DFT results

Crystal  Case  Theory  Remark  Trap level Et − Ev (+/0) [eV]  Donor ionization energy (+/0) [eV]
rock-salt SrO  F-for-O substitution (F(O))  DD-RSH-CAM  -  6.36  0.02
rock-salt MgSe  Tb-for-Mg substitution (Tb(Mg))  DFT-HSE06  further charges may be stable; 4f levels left out  2.64  0.01